| Formula | Case | Method | Remark | Result |
|---|---|---|---|---|
| reaction Ru(dmbd)* → Ru* + dmbd* on Ru(10-11) | dmbd: 2,3-dimethylbutadiene | r²SCAN+rVV10//rev-vdW-DF2 | the same calculation in rev-vdW-DF2 missed its lab check; an earlier saddle may be higher | ETS − EIS, with the adsorbed reactant as initial state 0.46 eV |
| O2* dissociation to 2 O* on Rh(211) | - | optB88-vdW//rev-vdW-DF2 | the same calculation in rev-vdW-DF2 missed its lab check; it probably has a faster way to split | ETS − EIS, with the adsorbed reactant as initial state 0.20 eV; ETS − E(gas-phase reactant) -2.04 eV |
| cyclo[C(CCH)CHCHCHCH]* → cyclo[C(C)CHCHCHCH]* + CH* on the Mo(110) surface | - | RPBE//rev-vdW-DF2 | - | ETS − EIS, with the adsorbed reactant as initial state 1.15 eV |
| SiH2CH3(a) → SiHCH3(a) + H(a) on the Si-terminated (111) face of TiSi2, Strukturbericht C54 | - | rev-vdW-DF2 | this method missed its lab check | ETS − EIS, with the adsorbed reactant as initial state 0.29 eV |